First-principles data

With HSE06 on r2SCAN geometries, we obtain for an O atom (neighbours Ga at 1.87 Å (which has 5 O), Zn at 1.93 Å (4 O), Zn at 2.10 Å (4 O); 2.51 Å from the defect) at an O vacancy holding two H (charge +1; as two H on metals; the missing O was bonded to 2 Ga and 1 Zn; nearest metals Ga at 1.8 Å, Ga at 2.2 Å, Zn at 2.3 Å, Ga at 2.9 Å and Ga at 3.2 Å) in amorphous Ga-Zn oxide (Ga:Zn = 5:1) (remark: a learned potential made the glass; the structure isn't a minimum in HSE06; this form is never the stable one in HSE06) a s-orbital spin population in the atom's PAW sphere of 0.002 electrons and a np↑ − np↓ within the atomic PAW sphere of 0.057 electrons.
Calculations on O-site C with added F close to the a-HfO2/a-In2O3 interface (depth in a-In2O3 = 2.3 Å, relative to interface 1) with HISS (remark: one site in one model; includes a wider rearrangement of the stack; a lower state of another sort isn't counted; an unsure charge correction; not checked against measurements) yield a reaction energy of passivation with F2 as the atomic reservoir, EF at midgap of amorphous In2O3 (negative if exothermic) of -2.11 eV and a ΔE_pass for HF → passivated defect + 1/2 H2, EF at midgap of a-In2O3 (negative = exothermic) of 0.93 eV.
With PBEsol on r2SCAN geometries, we obtain for an isolated La atom dissolved in low-density a-SiO2 (Fermi level in the centre of the gap) (remark: not checked against measurements; the glass is a bond-switching model; a higher charge may be more stable) a thermodynamically stable charge state of 1 e.
With HSE06 on r2SCAN geometries, we obtain for ZnTe (F-43m) with Cu on 6.25% of the Zn sites (1.1×10²¹ cm⁻³) (periodic array of neutral dopants, at the undoped r2SCAN+rVV10 lattice, no spin-orbit coupling) (remark: this method missed its lab check) a theoretical hole-induced band gap change in the pristine host (jellium model, equal carrier density) of -0.010 eV, an increase in the optical gap ΔEg,opt (undoped host, equal hole density in jellium) of 0.460 eV, an optical mass m_opt with the acceptors replaced by host atoms and jellium at the same hole count of 0.533 m_0 and an unscreened plasma energy of the undoped host at the same hole concentration with a jellium background of 1.70 eV.
Calculations on the Te primary knock-on atom (PKA) in Sb2Te3 (tetradymite structure, PKA bonded to 3 Sb, 140-atom supercell at 0 K, r2SCAN+rVV10 lattice, recoil along [0.93 -1 0.07 -0.01], 36° from the nearest bond direction, impact parameter 1.8 Å with the Sb atom 2.4 Å ahead) with r2SCAN molecular dynamics yield a maximum kinetic energy of any atom other than the PKA at a recoil energy of 6.91 eV of 1.5 eV, a maximum kinetic energy of any atom other than the PKA at a recoil energy of 7.57 eV of 1.7 eV and a maximum kinetic energy of any atom other than the PKA at a recoil energy of 8.29 eV of 1.8 eV.
Calculations on the reactant complex of the gas-phase protolysis Ti(CH3)Cl3 + CH3OH → Ti(CH3O)(CH3)Cl2 + HCl (singlet) with ωB97M-V//ωB97X-D3(BJ) (remark: not checked against measurements) yield a ΔH(298 K) relative to separated reactants of -45.5 kJ/mol.
Calculations on the Ta–N complex (Ta_Hf–N_O) in monoclinic HfO2 (P21/c) (oxygen site having 3 hafnium neighbours, mean distance 2.08 Å, excess of spin-up over spin-down worth 1 μB at charge +3 and 0 μB at charge +2, charge +2 relaxed to a metastable form) with r²SCAN (remark: one charge is never the lowest (negative U); the pair isn't bound at some charges; this method missed its lab check) yield a (+2/+3) defect level above the top of the valence band of 1.01 eV and a (+2/+3) defect level below the bottom of the conduction band of 3.58 eV.
With harmonic transition-state theory on rev-vdW-DF2, we obtain for the reaction RuCp2* → Ru(Cp)* + (Cp)* on Al-terminated RuAl(100) precovered with 14.9 Al per nm² (supercell area of 1.61 nm²) (remark: this method missed its lab check on clean surfaces' barriers; the layer is metastable; DFT didn't follow the whole path; may be too fast, as any rise to the separated fragments isn't counted) a log10 of the forward rate constant in s⁻¹ at 200 °C of 11.8, a log10 of the forward rate constant in s⁻¹ at 300 °C of 12.0, a log10 of the forward rate constant in s⁻¹ at 400 °C of 12.1 and a log10 of the reaction probability per incident gas molecule at 300 °C of 0.0.
With rev-vdW-DF2//r2SCAN+rVV10, we obtain for the reaction O-Mn(EtCp)* + H2O + H2O → O-Mn(OH)* + EtCpH + H2O (co-reactant's ligand exchange; following O-H* + Mn(EtCp)2 → O-Mn(EtCp)* + EtCpH; the grafted Mn is bonded to one O and one OH of the surface) on hydroxylated α-cristobalite SiO2(101) with 4.9 single silanols per nm² (1.63 nm² supercell) (remark: not checked against measurements) an energy of co-adsorbing both molecules ahead of reaction (negative when bound) of -1.56 eV, a ΔE_rxn from the separated reactants to the separated products of 0.18 eV, an E_rxn with the gaseous product still adsorbed, relative to the separated reactants of -1.52 eV and an energy required to desorb both gaseous products of 1.70 eV.
Calculations on an O atom (neighbours Ga at 1.84 Å (which has 4 O), Ga at 1.90 Å (4 O), Ga at 1.93 Å (4 O); 3.87 Å from the defect) at an O vacancy (charge +2; the missing O was bonded to 2 In and 1 Ga; nearest metals Ga at 2.2 Å, In at 2.5 Å, Ga at 2.5 Å, In at 2.9 Å and In at 3.5 Å) in non-crystalline In-Ga oxide of metal composition In:Ga = 1:2 (1 eV smearing, energy calibration from the experimental ZnO peak position) with r2SCAN with half a core hole (remark: not checked against measurements; a learned potential made the glass) yield an O K-edge absorption cross section at the 1st of 4 peaks of 1.39 Mb, a peak absorption cross section at the oxygen K edge (2nd peak out of 4) of 1.05 Mb, an O K-edge XAS peak height (absolute cross section, 3rd of 4 peaks) of 0.93 Mb and an O K-edge absorption cross section at the 4th of 4 peaks of 0.87 Mb.
With HSE06 on r2SCAN geometries, we obtain for an In atom (bonded to 4 O and 1 H; to 5 O without the defect; 1.99 Å from the defect) at an O vacancy holding one H (charge +1; as H on metal; the missing O was bonded to 2 In and 1 Ga; nearest metals Ga at 1.8 Å, In at 2.1 Å, In at 2.6 Å, In at 3.2 Å and In at 3.7 Å) in amorphous In-Ga-Zn oxide (In:Ga:Zn = 3:1:1) (remark: such values missed their lab check, which had only other elements; a learned potential made the glass) a QCC C_Q for In-115 of -318 MHz.
Calculations on a vacancy of Ga next to interstitial H in β-Ga2O3 (C2/m) (on the Ga site with 4 O neighbours at a mean 1.84 Å, net spin 2 μB at charge 0 and 1 μB at charge -1, in a metastable form at charge 0) with HISS (remark: one charge is never the lowest (negative U); the spin is unsure; this method missed its lab check) yield a (-1/0) defect level above the top of the valence band of 1.57 eV and a (-1/0) defect level below the bottom of the conduction band of 3.82 eV.
With r2SCAN+rVV10, we obtain for the ligand transfer F* + SiCl(CH3)3 → Cl* + SiF(CH3)3, which hands Cl to a top Si atom (originally bonded to 3 N and 1 F) on (0001)-oriented β-Si3N4 with a mixed surface termination of F (6.0 per nm²) and NH (6.0 per nm²) (1.50 nm² supercell) (remark: not checked against measurements) an energy of adsorption before the reaction step (negative if bound) of -0.46 eV, a ΔE_rxn (separated reactants → separated products) of 0.26 eV, an energy change from the separated reactants to the products as adsorbed, desorption not included of -0.33 eV and an E_des(product) of 0.59 eV.
Calculations on the reaction S-S + H2 → S-H + H-S of one molecule with one S-S bond in glassy GeS2 (at one 2.05 Å bond picked for a low transition state and as typical, with the attacked S bonded to 1 S and 1 Ge, and the leaving S to 1 S and 1 Ge at an angle of 100° to the bond, with the molecule beside it, before it reacts) with r2SCAN+rVV10 (remark: a learned potential made the glass) yield a S···S separation between the attacked centre and the departing atom of 2.06 Å, a S–H attack distance (target atom to the attacking atom of the molecule) of 3.50 Å, a H···H distance (attacking atom of the molecule to transferred atom) of 0.75 Å and an interatomic distance between the departing S and the migrating H of 3.61 Å.
With r²SCAN, we obtain for zinc blende Al0.67Sc0.33N with P on 4.17% of the anion sites (stress-free, one quasi-random Al32Sc16P2N46 cell) (remark: not checked against measurements) a lattice parameter a of 4.580 Å.
With r2SCAN with semicore states, we obtain for a Zn atom (bonded to 4 O at 1.93 to 2.00 Å) in a-InGaZnO (In:Ga:Zn = 1:4:1) (pristine structure from quench run 4) (remark: such values missed their lab check; a learned potential made the glass) a C_Q(⁶⁷Zn) of -19.9 MHz.
Calculations on a short-circuited W(110)/Hf0.5Zr0.5O2(001)/W(110) capacitor with a polar Pca2_1 film (8 cation planes, ordered alloy, strained bcc tungsten electrodes, atomically sharp interfaces, single domain, cubic-fluorite-referenced polarization pointing from the bottom to the top electrode, one additional H atom between cation planes 1 and 2 from the bottom, areal density one per 79 Å², net charge zero) with LDA on r2SCAN+rVV10 geometries (remark: not checked against measurements) yield an uncorrected E_form of the added H (reference H2, 0 K) of 0.57 eV.
With ωB97M-V//r2SCAN+rVV10, we obtain for the etch step *Ga + *OH + HCl(g) + H2O(g) → *Ga-Cl + H2O(g) + H2O(g) (HCl turning OH into H2O, with H2O as the proton's relay) on GaN(0001) with 75% of the surface Ga atoms terminated by OH and 25% by H2O (1.05 nm² supercell) (remark: not checked against measurements; a barrierless path may exist; a higher saddle may lie on the way; the polar slab has an unscreened field; the saddle may be that of another motion; the surface is metastable, as it has a lower form) an overall activation barrier including product desorption (maximum energy increase from any state to a subsequent one) of 0.71 eV.
Calculations on substitutional Mo on the Al site in wurtzite AlN (P63mc) (charge +2, spin 1/2, about Cs symmetry, nucleus: Al with 4 N at 1.87 to 1.96 Å, 3.2 Å from the atom with the most spin, mean of 2 alike) with HSE06 yield a ²⁷Al quadrupolar coupling constant of 7.00 MHz, an EFG asymmetry (Vxx − Vyy)/Vzz of 0.15, a site spin magnetisation (Voronoi-cell integration) of 0.008 electrons, a s-orbital spin population in the atom's PAW sphere of 0.002 electrons, a Np↑ − Np↓ in the atom's PAW sphere of 0.004 electrons and a d-projected spin magnetization within the atom's PAW sphere of 0.001 electrons.
Calculations on water-induced Ta–O bond scission in aqueous TaO(OH)2-OTaO(OH)2 (a molecular model of Ta2O5) (cluster-continuum, 1 added explicit waters, pure H2O, hydrolysis path) with ωB97M-V/C-PCM//B3LYP-D4 (remark: this method missed its lab check; in ωB97M-V/SMD it lies below a neighboring minimum, so is no barrier from that side; includes the metal's uptake of water; the metal may hold too few waters; forms with a further bridge, which can be much lower, were left out) yield a free energy change from the separate reactants to the Ta-O bond-breaking transition state at 25 °C of -3.6 kJ/mol.
Calculations on an In atom (bonded to 6 O at 2.13 to 2.27 Å) in amorphous In-Zn oxide (In:Zn = 2:1) (defect-free, quenched sample 4) with LAK on r2SCAN geometries (remark: such values missed their lab check, which had only other elements; a learned potential made the glass) yield a QCC C_Q for In-115 of 189 MHz.
With RPBE//r2SCAN+rVV10, we obtain for the ligand transfer F* + TiCl4 → Cl* + TiFCl3, which hands Cl to a top Sn atom (originally bonded to 6 F; already with 2 Cl in place of as many F) on SnF4(001) slab (1.65 nm² supercell) (remark: r2SCAN+rVV10 missed its lab check on barriers; a higher saddle may lie on the way; a lower path may exist) an activation energy Ea, referenced to the adsorbed state of 0.59 eV, a ΔETS (relative to the separated reactants) of 0.98 eV, a reverse barrier from the adsorbed products of 0.06 eV and an overall activation barrier including product desorption (maximum energy increase from any state to a subsequent one) of 0.98 eV.
Calculations on substitutional Hg at the Σ9 (221)[1-10] symmetric tilt grain boundary of fcc Al (1 Hg atom per 0.48 nm² of GB, loaded normal to the GB at 0 K, lateral dimensions fixed, 80-site bicrystal, minimum width 5.6 Å, GB spacing 14 Å, strain relative to the clean bicrystal length, tension positive) with r²SCAN (remark: not fully relaxed; a rearranged structure's, as it has already given way in part) yield an axial stress at an applied strain of 18.75% of 4.9 GPa, an axial stress at an applied strain of 19.5% of 5.2 GPa, an axial stress at an applied strain of 21% of 5.3 GPa, an axial stress at an applied strain of 24% of 5.0 GPa and an axial stress at an applied strain of 27% of 5.3 GPa.
Calculations on gaseous Co(CH3CH(CH3)O)(CO)3 with ωB97M-V//ωB97X-D3(BJ) yield a spin multiplicity M of the ground electronic state of 3.